Calculated properties

compound & system & method & Bader charge on the adsorbate (net) [e] & Δφ on adsorption [eV] & wavenumber of the stiffest harmonic adsorbate mode [1/cm] \\
\hline
CH$_{3}$OH on the (110) surface of molybdenum precovered with 2.7 CH$_{2}$CHCH$_{2}$ species per nm² & supercell area of 1.12 nm² & rev-vdW-DF2 & -0.05 & -0.37 & 3358 \\